Computed values

Q: What does ωB97M-V//ωB97X-D3(BJ) give for the dissociation of SiF(OH)2 into Si(OH)2 and F in the gas phase (remark: not checked against measurements)?
A: The bond cleavage energy at 0 K is 4.36 eV.

Q: What does PBEsol ΔSCF on r2SCAN geometries give for a Zn–H defect pair (Zn(Al)–H(i)) in w-aluminum nitride (charge 0, atom: Zn with 1 H at 1.78 Å and 4 N at 1.94 to 2.43 Å, part of the defect) (remark: such values missed their lab check, which had only other elements)?
A: The Zn 2p BE shift referenced to the zinc-on-aluminum defect with charge -1 is 1.32 eV.

Task: estimate the r2SCAN + Boltzmann transport with a constant relaxation time result for NaTl (sodium thallide) (Cmcm) (r2SCAN structure, axes c < b < a) (remark: this method missed its lab check on Hall coefficients for a constant mean free path; a component's sign depends on the scattering that is assumed; so anisotropic that a polycrystal's value can lie far from the mean).
Answer: ordinary RH at 295 K (H ∥ a, low-field limit, negative if electron-like) -1.11 ×10⁻¹⁰ m³/C, weak-field ordinary Hall coefficient at 295 K with the magnetic field along the b axis -4.37 ×10⁻¹⁰ m³/C, ordinary Hall resistivity per unit field ρH/B at 295 K for weak B along c (negative for electron-like conduction) -0.161 ×10⁻¹⁰ m³/C and low-field ordinary Hall constant at 295 K, averaged over field directions (positive if hole-like) -1.88 ×10⁻¹⁰ m³/C

Q: What does r2SCAN meta-GGA give for a peroxide center from intrinsic hole trapping (q = +2) in low-density amorphous InGaZnO4 at 5.24 g/cc (mean over sites at the top of the valence band) (remark: a learned potential made the glass; not checked against measurements, and a related check on crystals missed)?
A: The Ec − ε(2+/0) is 1.65 eV and the ε(2+/0) − Ev is -0.27 eV.